[ωB97M-V/SMD//B3LYP-D4] aqueous hydrolysis of the Si–N bond in the silicon nitride cluster model Si(NHSiH3)2(OH)–NHSiH3, assisted by acetic acid, with 3 extra explicit water molecules and 1 M etchant, via an associative route (remark: this method missed its lab check; the change with temperature is unreliable; ωB97M-V's Si-N barriers are far below those from measured etch rates): ΔG‡ at 80 °C (maximum rise in G from the reactants or any prior minimum) = 71.8 kJ/mol, log10 of the per-bond transition state theory rate in s⁻¹ at 80 °C in 1 M etchant = 2.2
[ωB97M-V/SMD//B3LYP-D4] breaking of the Ge-O bond in a cluster model of SiGe oxide, Ge(OH)3-OSiH3, on reaction with H3PO4 in the aqueous phase, without additional explicit water molecules, etchant 1 mol L⁻¹, associative route (remark: this method missed its lab check; the change with temperature is unreliable): ΔG‡ at 80 °C (maximum rise in G from the reactants or any prior minimum) = 55.4 kJ/mol, log10 of the per-bond transition state theory rate in s⁻¹ at 80 °C in 1 M etchant = 4.7, ΔG‡ at 160 °C (maximum rise in G from the reactants or any prior minimum) = 71.6 kJ/mol, log10 of the per-bond transition state theory rate in s⁻¹ at 160 °C in 1 M etchant = 4.3
[ωB97M-V/SMD//B3LYP-D4] Ge-Ge bond of the germanium cluster model GeH(OH)2-GeH3 undergoing oxidation by H2O2 plus HF in aqueous solution, nonconcerted oxidation, 3 additional explicit H₂O, 1 M preformed etchant complex (remark: this method missed its lab check; the change with temperature is unreliable; ωB97M-V's barriers for Ge and SiGe are far above those from measured etch rates): ΔG‡ at 80 °C (maximum rise in G from the reactants or any prior minimum) = 125.6 kJ/mol, log10 of the Eyring rate constant per bond (s⁻¹) at 80 °C and 1 M preassociated etchant = -5.7
[ωB97M-V/SMD//B3LYP-D4] attack of aqueous H3PO4 that severs the Zn–O bond of Zn(OH)(H2O)2–OGa(OH)2(H2O) (a molecular model of indium, gallium, zinc or tin oxides such as IGZO or ITO), 3 additional explicit water molecules, 1 M etchant, pathway in which the metal first binds the incoming group (remark: this method missed its lab check; the change with temperature is unreliable; the metal has fewer neighbors than in many solids, so may react far more easily than its film; the metal may hold too few waters; ωB97M-V's barriers on metals are below measured ones; forms with a further bridge, which can be much lower, were left out): ΔG‡ at 80 °C (maximum rise in G from the reactants or any prior minimum) = 35.6 kJ/mol, log10 of the per-bond transition state theory rate in s⁻¹ at 80 °C in 1 M etchant = 7.6, ΔG‡ at 160 °C (maximum rise in G from the reactants or any prior minimum) = 38.8 kJ/mol, log10 of the per-bond transition state theory rate in s⁻¹ at 160 °C in 1 M etchant = 8.3
[ωB97M-V/SMD//B3LYP-D4] the aqueous cleavage of the Zn-O bond of Zn(OH)(H2O)2-OZn(OH)(H2O)2 (a cluster model of an oxide of In, Ga, Zn or Sn, such as IGZO or ITO) by NH2OH (by its O), 3 further explicit waters, etchant at 1 mol/L, a path on which the metal first binds the new group (remark: this method missed its lab check; the change with temperature is unreliable; the metal has fewer neighbors than in many solids, so may react far more easily than its film; the metal may hold too few waters; ωB97M-V's barriers on metals are below measured ones; forms with a further bridge, which can be much lower, were left out): ΔG‡ at 80 °C (maximum rise in G from the reactants or any prior on- or off-path minimum) = 37.3 kJ/mol, log10 of the per-bond transition state theory rate in s⁻¹ at 80 °C in 1 M etchant = 7.4
[ωB97M-V/SMD//B3LYP-D4] SiH2F-SiH3 + ClO⁻ reaction in water (Si–Si bond oxidation, silicon cluster model), stepwise oxidation mechanism, 3 additional explicit waters, etchant concentration 1 mol/L (remark: this method missed its lab check; the change with temperature is unreliable; rough, as its top isn't a saddle; only the oxidant's O transfer was searched, and its Cl transfer may be much faster): ΔG‡ at 80 °C (maximum rise in G from the reactants or any prior minimum) = 50.9 kJ/mol, log10 of the per-bond transition state theory rate in s⁻¹ at 80 °C in 1 M etchant = 5.3
[ωB97M-V/SMD//B3LYP-D4] Sn–O bond cleavage in Sn(OH)-OSnOH (a cluster model of SnO) by H2O2 in aqueous solution with the reagent's O–O bond left intact, 3 additional explicit water molecules, 1 M etchant, pathway in which the metal first binds the incoming group (remark: this method missed its lab check; the change with temperature is unreliable; the metal has fewer neighbors than in many solids, so may react far more easily than its film; the metal may hold too few waters; ωB97M-V's barriers on metals are below measured ones; forms with a further bridge, which can be much lower, were left out): ΔG‡ at 80 °C (maximum rise in G from the reactants or any prior minimum) = 39.3 kJ/mol, log10 of the per-bond transition state theory rate in s⁻¹ at 80 °C in 1 M etchant = 7.1
[ωB97M-V/SMD//B3LYP-D4] attack of HF on SiF3-OAl(OH)2(H2O) (a cluster representing aluminum silicate) that breaks the Si–O bond in water, with 3 extra explicit water molecules and 1 M etchant, via an associative route (remark: this method missed its lab check; the change with temperature is unreliable; the metal has fewer neighbors than in many solids, so may react far more easily than its film; the metal may hold too few waters; forms with a further bridge, which can be much lower, were left out): ΔG‡ at 80 °C (maximum rise in G from the reactants or any prior minimum) = 40.9 kJ/mol, log10 of the per-bond transition state theory rate in s⁻¹ at 80 °C in 1 M etchant = 6.8
[ωB97M-V/SMD//B3LYP-D4] rupture of the Si–H bond in SiH2(OH)-H on reaction with F⁻ in aqueous medium, with 3 extra explicit water molecules and 1 M etchant, via an associative route (remark: this method missed its lab check; the change with temperature is unreliable): ΔG‡ at 80 °C (maximum rise in G from the reactants or any prior minimum) = 95.1 kJ/mol, log10 of the per-bond transition state theory rate in s⁻¹ at 80 °C in 1 M etchant = -1.2
[ωB97M-V/SMD//B3LYP-D4] wet-chemical Si-Ge bond oxidation in SiGe (Si(OH)3-GeH3 cluster) by aqueous H2O2 containing HF, nonconcerted oxidation, 3 additional explicit H₂O, 1 M preformed etchant complex (remark: this method missed its lab check; the change with temperature is unreliable; ωB97M-V's barriers for Ge and SiGe are far above those from measured etch rates): ΔG‡ at 80 °C (maximum rise in G from the reactants or any prior minimum) = 113.1 kJ/mol, log10 of the Eyring rate constant per bond (s⁻¹) at 80 °C and 1 M preassociated etchant = -3.9
[ωB97M-V/SMD//B3LYP-D4] aqueous H2O2–F⁻ oxidation of the Si–H bond of SiH2(GeH3)–H as a molecular model of SiGe, nonconcerted oxidation, 3 additional explicit H₂O, 1 M preformed etchant complex (remark: this method missed its lab check; the change with temperature is unreliable): ΔG‡ at 80 °C (maximum rise in G from the reactants or any prior minimum) = 139.3 kJ/mol, log10 of the Eyring rate constant per bond (s⁻¹) at 80 °C and 1 M preassociated etchant = -7.7
[ωB97M-V/SMD//B3LYP-D4] the aqueous oxidation of the Ge-Ge bond of GeH2(GeH3)-GeH3 (a cluster model of germanium) by Br2, 3 further explicit waters, etchant at 1 mol/L, one-step oxidation (remark: this method missed its lab check; the change with temperature is unreliable; ωB97M-V's barriers for Ge and SiGe are far above those from measured etch rates): ΔG‡ at 80 °C (maximum rise in G from the reactants or any prior minimum) = 113.5 kJ/mol, log10 of the per-bond transition state theory rate in s⁻¹ at 80 °C in 1 M etchant = -3.9
[ωB97M-V/SMD//B3LYP-D4] HF attack on the Si–H bond of Si(OH)3-H in aqueous solution, with H3O⁺ present, 3 additional explicit water molecules, 1 M preassociated etchant, associative pathway (remark: this method missed its lab check; the change with temperature is unreliable): ΔG‡ at 80 °C (maximum rise in G from the reactants or any prior minimum) = 83.4 kJ/mol, log10 of the Eyring rate constant per bond (s⁻¹) at 80 °C and 1 M preassociated etchant = 0.5
[ωB97M-V/SMD//B3LYP-D4] the aqueous oxidation of the Ge-Ge bond of Ge(GeH3)3-GeH3 (a cluster model of germanium) by H2O2 with HCl, 3 further explicit waters, etchant at 1 mol/L, its parts already together, one-step oxidation (remark: this method missed its lab check; the change with temperature is unreliable; probably too high, as this functional overestimates saddles with a long O-O bond; ωB97M-V's barriers for Ge and SiGe are far above those from measured etch rates): ΔG‡ at 80 °C (maximum rise in G from the reactants or any prior minimum) = 155.5 kJ/mol, log10 of the Eyring rate constant per bond (s⁻¹) at 80 °C and 1 M preassociated etchant = -10.1
[ωB97M-V/SMD//B3LYP-D4] reaction in which aqueous acid, as H3O⁺, hydrolyzes the Ti–N bond of a Ti(OH)3-NHTi(OH)3 cluster mimicking an oxidized titanium nitride surface, 3 additional explicit water molecules, 1 M etchant, hydrolysis (remark: this method missed its lab check; the change with temperature is unreliable; rough, as its top isn't a saddle; the metal has fewer neighbors than in many solids, so may react far more easily than its film; the metal may hold too few waters; ωB97M-V's barriers on metals are below measured ones; forms with a further bridge, which can be much lower, were left out): ΔG‡ at 80 °C (maximum rise in G from the reactants or any prior minimum) = 30.2 kJ/mol, log10 of the per-bond transition state theory rate in s⁻¹ at 80 °C in 1 M etchant = 8.4, ΔG‡ at 160 °C (maximum rise in G from the reactants or any prior minimum) = 30.3 kJ/mol, log10 of the per-bond transition state theory rate in s⁻¹ at 160 °C in 1 M etchant = 9.3
[ωB97M-V/SMD//B3LYP-D4] the aqueous cleavage of the Si-Si bond of SiF3-SiF3 (a cluster model of silicon) by F⁻, 3 further explicit waters, etchant at 1 mol/L, associative path (remark: this method missed its lab check; the change with temperature is unreliable): ΔG‡ at 80 °C (maximum rise in G from the reactants or any prior minimum) = 43.8 kJ/mol, log10 of the per-bond transition state theory rate in s⁻¹ at 80 °C in 1 M etchant = 6.4
[ωB97M-V/SMD//B3LYP-D4] cleavage of the In-O bond of an In(OH)2(H2O)-OZn(OH)(H2O)2 model cluster (oxide of In, Ga, Zn or Sn, e.g. IGZO, ITO) by HF in water, 3 additional explicit water molecules, 1 M etchant, pathway in which the metal first binds the incoming group (remark: this method missed its lab check; the change with temperature is unreliable; the metal has fewer neighbors than in many solids, so may react far more easily than its film; the metal may hold too few waters; ωB97M-V's barriers on metals are below measured ones; forms with a further bridge, which can be much lower, were left out): ΔG‡ at 80 °C (maximum rise in G from the reactants or any prior minimum) = 35.2 kJ/mol, log10 of the per-bond transition state theory rate in s⁻¹ at 80 °C in 1 M etchant = 7.7
[ωB97M-V/SMD//B3LYP-D4] the aqueous cleavage of the Si-O bond of Si(OSiH3)(OH)2-OSiH3 (a cluster model of SiO2) by F⁻, 4 further explicit waters, etchant at 1 mol/L, associative path (remark: this method missed its lab check; the change with temperature is unreliable): ΔG‡ at 80 °C (maximum rise in G from the reactants or any prior minimum) = 71.6 kJ/mol, log10 of the per-bond transition state theory rate in s⁻¹ at 80 °C in 1 M etchant = 2.3
[ωB97M-V/SMD//B3LYP-D4] SiF3-NHSiH3 + H2O reaction in aqueous solution (Si–N cleavage, silicon nitride cluster model), associative route in pure H₂O, 6 explicit waters in addition to the reactants (remark: this method missed its lab check; the change with temperature is unreliable; rough, as its top isn't a saddle; ωB97M-V's Si-N barriers are far below those from measured etch rates): ΔG‡ at 80 °C (maximum rise in G from the reactants or any prior minimum) = 34.3 kJ/mol, log10(k_Eyring/s⁻¹) per bond at 80 °C in pure water = 7.8, ΔG‡ at 160 °C (maximum rise in G from the reactants or any prior minimum) = 46.7 kJ/mol, log10(k_Eyring/s⁻¹) per bond at 160 °C in pure water = 7.3
[ωB97M-V/SMD//B3LYP-D4] aqueous cleavage of the In-O bond of In(OH)2(H2O)-OGa(OH)2(H2O) (a cluster model of an oxide of In, Ga, Zn or Sn, such as IGZO or ITO) by oxalic acid, 3 additional explicit water molecules, 1 M etchant, pathway in which the metal first binds the incoming group (remark: this method missed its lab check; the change with temperature is unreliable; the metal has fewer neighbors than in many solids, so may react far more easily than its film; the metal may hold too few waters; ωB97M-V's barriers on metals are below measured ones; forms with a further bridge, which can be much lower, were left out): ΔG‡ at 80 °C (maximum rise in G from the reactants or any prior minimum) = 60.3 kJ/mol, log10 of the per-bond transition state theory rate in s⁻¹ at 80 °C in 1 M etchant = 4.0
[ωB97M-V/SMD//B3LYP-D4] aqueous reaction of H3PO4 with SiF3–N(SiH3)2 (a molecular model of silicon nitride) to cleave the Si–N linkage, with 2 extra explicit water molecules and 1 M etchant, via an associative route (remark: this method missed its lab check; the change with temperature is unreliable; ωB97M-V's Si-N barriers are far below those from measured etch rates): ΔG‡ at 80 °C (maximum rise in G from the reactants or any prior minimum) = 47.9 kJ/mol, log10 of the per-bond transition state theory rate in s⁻¹ at 80 °C in 1 M etchant = 5.8, ΔG‡ at 160 °C (maximum rise in G from the reactants or any prior minimum) = 65.2 kJ/mol, log10 of the per-bond transition state theory rate in s⁻¹ at 160 °C in 1 M etchant = 5.1
[ωB97M-V/SMD//B3LYP-D4] aqueous oxidation of the Si-Si bond of SiH-Si at a corner of a ten-atom cage cut from silicon and capped with H, as on a (111) face (a cluster model of silicon) by H2O2 with F⁻, nonconcerted oxidation, 3 additional explicit H₂O, 1 M preformed etchant complex (remark: this method missed its lab check; the change with temperature is unreliable): ΔG‡ at 80 °C (maximum rise in G from the reactants or any prior minimum) = 113.5 kJ/mol, log10 of the Eyring rate constant per bond (s⁻¹) at 80 °C and 1 M preassociated etchant = -3.9
[ωB97M-V/SMD//B3LYP-D4] Si–N bond cleavage by HF together with H3O⁺ in the silicon nitride cluster model Si(OH)3-NHSi(NH2)3 in aqueous solution, 3 additional explicit water molecules, 1 M preassociated etchant, associative pathway (remark: this method missed its lab check; the change with temperature is unreliable; ωB97M-V's Si-N barriers are far below those from measured etch rates): ΔG‡ at 80 °C (maximum rise in G from the reactants or any prior minimum) = 36.0 kJ/mol, log10 of the Eyring rate constant per bond (s⁻¹) at 80 °C and 1 M preassociated etchant = 7.5
[ωB97M-V/SMD//B3LYP-D4] the aqueous cleavage of the Si-O bond of Si(OH)3-OC(O)CH3 (a cluster model of deposited SiO2) by water (helped by H3PO4), 3 further explicit waters, etchant at 1 mol/L, associative path (remark: this method missed its lab check; the change with temperature is unreliable): ΔG‡ at 80 °C (maximum rise in G from the reactants or any prior minimum) = 64.3 kJ/mol, log10 of the per-bond transition state theory rate in s⁻¹ at 80 °C in 1 M etchant = 3.4, ΔG‡ at 160 °C (maximum rise in G from the reactants or any prior minimum) = 82.8 kJ/mol, log10 of the per-bond transition state theory rate in s⁻¹ at 160 °C in 1 M etchant = 3.0
[ωB97M-V/SMD//B3LYP-D4] reaction Si(OSiH3)3-OSiH3 + HF + H3PO4 (aq, Si-O cleavage, SiO2 cluster model), 3 additional explicit water molecules, 1 M preassociated etchant, associative pathway (remark: this method missed its lab check; the change with temperature is unreliable): ΔG‡ at 80 °C (maximum rise in G from the reactants or any prior minimum) = 84.1 kJ/mol, log10 of the Eyring rate constant per bond (s⁻¹) at 80 °C and 1 M preassociated etchant = 0.4, ΔG‡ at 160 °C (maximum rise in G from the reactants or any prior minimum) = 104.0 kJ/mol, log10 of the Eyring rate constant per bond (s⁻¹) at 160 °C and 1 M preassociated etchant = 0.4
[ωB97M-V/SMD//B3LYP-D4] aqueous cleavage of the Si-O bond of SiH(SiH3)2-OH (a cluster model of silicon) by acid hydrolysis with H3O⁺, with 3 extra explicit water molecules and 1 M etchant, via an associative route (remark: this method missed its lab check; the change with temperature is unreliable; probably too high, as the hydronium must stay beside the bond): ΔG‡ at 80 °C (maximum rise in G from the reactants or any prior minimum) = 63.8 kJ/mol, log10 of the per-bond transition state theory rate in s⁻¹ at 80 °C in 1 M etchant = 3.4, ΔG‡ at 160 °C (maximum rise in G from the reactants or any prior minimum) = 78.5 kJ/mol, log10 of the per-bond transition state theory rate in s⁻¹ at 160 °C in 1 M etchant = 3.5
[ωB97M-V/SMD//B3LYP-D4] the aqueous cleavage of the Al-O bond of Al(OH)2(H2O)-OAl(OH)2(H2O) (a cluster model of Al2O3) by HO2⁻ (keeping its O-O bond), 3 further explicit waters, etchant at 1 mol/L, a path on which the metal first binds the new group (remark: this method missed its lab check; the change with temperature is unreliable; the metal has fewer neighbors than in many solids, so may react far more easily than its film; the metal may hold too few waters; ωB97M-V's barriers on metals are below measured ones; forms with a further bridge, which can be much lower, were left out): ΔG‡ at 80 °C (maximum rise in G from the reactants or any prior minimum) = 42.5 kJ/mol, log10 of the per-bond transition state theory rate in s⁻¹ at 80 °C in 1 M etchant = 6.6
[ωB97M-V/SMD//B3LYP-D4] hydrolytic cleavage of the indium–oxygen bond of the In2O3 model compound In(OH)2(H2O)-OIn(OH)2(H2O) by H2O in an aqueous medium, hydrolysis in pure H₂O, 3 explicit waters in addition to the reactants (remark: this method missed its lab check; the change with temperature is unreliable; the metal has fewer neighbors than in many solids, so may react far more easily than its film; the metal may hold too few waters; ωB97M-V's barriers on metals are below measured ones; forms with a further bridge, which can be much lower, were left out): ΔG‡ at 80 °C (maximum rise in G from the reactants or any prior minimum) = 32.9 kJ/mol, log10(k_Eyring/s⁻¹) per bond at 80 °C in pure water = 8.0, ΔG‡ at 160 °C (maximum rise in G from the reactants or any prior minimum) = 34.9 kJ/mol, log10(k_Eyring/s⁻¹) per bond at 160 °C in pure water = 8.7
[ωB97M-V/SMD//B3LYP-D4] the aqueous cleavage of the Si-O bond of Si(CH3)(OH)2-OSiH3 (a cluster model of a low-k organosilicate) by F⁻, 2 further explicit waters, etchant at 1 mol/L, associative path (remark: this method missed its lab check; the change with temperature is unreliable): ΔG‡ at 80 °C (maximum rise in G from the reactants or any prior minimum) = 57.9 kJ/mol, log10 of the per-bond transition state theory rate in s⁻¹ at 80 °C in 1 M etchant = 4.3
[ωB97M-V/SMD//B3LYP-D4] aqueous-phase Si–N bond scission by F⁻/NH4⁺ in the SiN_x model cluster Si(OH)2F-NHSiH3, 3 additional explicit water molecules, 1 M preassociated etchant, associative pathway (remark: this method missed its lab check; the change with temperature is unreliable; ωB97M-V's Si-N barriers are far below those from measured etch rates): ΔG‡ at 80 °C (maximum rise in G from the reactants or any prior minimum) = 37.5 kJ/mol, log10 of the Eyring rate constant per bond (s⁻¹) at 80 °C and 1 M preassociated etchant = 7.3
[ωB97M-V/SMD//B3LYP-D4] acid hydrolysis of the Sn–O bond in the SnO cluster model Sn(OH)-OSnOH by aqueous H3O⁺, 3 additional explicit water molecules, 1 M etchant, hydrolysis (remark: this method missed its lab check; the change with temperature is unreliable; rough, as its top isn't a saddle; the metal has fewer neighbors than in many solids, so may react far more easily than its film; the metal may hold too few waters; ωB97M-V's barriers on metals are below measured ones; forms with a further bridge, which can be much lower, were left out): ΔG‡ at 80 °C (maximum rise in G from the reactants or any prior minimum) = 38.4 kJ/mol, log10 of the per-bond transition state theory rate in s⁻¹ at 80 °C in 1 M etchant = 7.2, ΔG‡ at 160 °C (maximum rise in G from the reactants or any prior minimum) = 38.8 kJ/mol, log10 of the per-bond transition state theory rate in s⁻¹ at 160 °C in 1 M etchant = 8.3
[ωB97M-V/SMD//B3LYP-D4] H2SO4-mediated Mo–O bond scission in the MoO3 model cluster MoO2(OH)-OMoO2OH in water, 3 additional explicit water molecules, 1 M preassociated etchant, incoming ligand binds to the metal first (remark: this method missed its lab check; the change with temperature is unreliable; the metal has fewer neighbors than in many solids, so may react far more easily than its film; the metal may hold too few waters; ωB97M-V's barriers on metals are below measured ones; forms with a further bridge, which can be much lower, were left out): ΔG‡ at 80 °C (maximum rise in G from the reactants or any prior minimum) = 41.7 kJ/mol, log10 of the Eyring rate constant per bond (s⁻¹) at 80 °C and 1 M preassociated etchant = 6.7, ΔG‡ at 160 °C (maximum rise in G from the reactants or any prior minimum) = 59.5 kJ/mol, log10 of the Eyring rate constant per bond (s⁻¹) at 160 °C and 1 M preassociated etchant = 5.8